formula	symmetry	case	functional	remark	result
IF3	Cmc2_1	-	r²SCAN+rVV10	doubtful	m_h* (harmonic average over directions) 1.451 m_0
SrCaTi2O6	I-42m	+1.6% biaxial strain in the (001) plane	GGA-PBEsol	doubtful	m_h* (harmonic average over directions) 1.835 m_0
BaTe2	I4/mcm	-1% biaxial strain in the (001) plane	r²SCAN	-	m_h* (harmonic average over directions) 0.398 m_0; strain energy per atom 1.744 meV atom⁻¹; average in-plane stress (tensile positive) -0.666 GPa
MgZnO2	Cm	-3% biaxial strain in the (001) plane	GGA-PBEsol	doubtful	m_h* (harmonic average over directions) 0.876 m_0
AlGa3N4	P-43m	on the lattice of Sc3AlN4	LDA	-	m_h* (harmonic average over directions) 0.311 m_0
Mo3WS8	Imm2	+1.5% biaxial strain in the (010) plane, other dimensions held	GFN1-xTB (tight binding)	doubtful: it relaxed to a cell whose proportions differ from the given one's by over 8%	m_h* (harmonic average over directions) 0.910 m_0; strain energy per atom 4.914 meV atom⁻¹; average in-plane stress (tensile positive) 2.908 GPa
In2Ga3AlN6	Cm	+3% biaxial strain in the (001) plane, other dimensions held	GGA-PBEsol	-	m_h* (harmonic average over directions) 0.290 m_0; strain energy per atom 24.78 meV atom⁻¹; average in-plane stress (tensile positive) 10.11 GPa
In3Al3PAs5	Cm	-3% uniaxial strain along [001]	GGA-PBEsol	-	m_h* (harmonic average over directions) 0.141 m_0; strain energy per atom 6.624 meV atom⁻¹; applied uniaxial stress (σ > 0 for tension) -2.849 GPa
Al4TeSeS2	P3m1	-	LAK	-	m_h* (harmonic average over directions) 0.309 m_0
Bi4PO4I	C2/m	-	GGA-PBEsol	doubtful: the gap is so narrow that the bands may be inverted	m_h* (harmonic average over directions) 0.382 m_0
SnGeO4	I-4	-	r²SCAN	-	m_h* (harmonic average over directions) 3.615 m_0
Rb2CaSnBr6	P4/mmm	on the lattice of Rb2PbSnBr6	GGA-PBE	-	m_h* (harmonic average over directions) 0.187 m_0
tetragonal LaOBiS2	-	-	LDA (VWN)	doubtful	m_h* (harmonic average over directions) 1.512 m_0
NaBiO2	R-3m	+1.5% biaxial strain in the (10-10) plane	GGA-PBE	doubtful	m_h* (harmonic average over directions) 2.295 m_0
ScAl3N4	P3m1	at 16 GPa	LDA	-	m_h* (harmonic average over directions) 1.202 m_0
In2ScAlO6	I4/m	at 4 GPa	GGA-PBE	doubtful	m_h* (harmonic average over directions) 1.148 m_0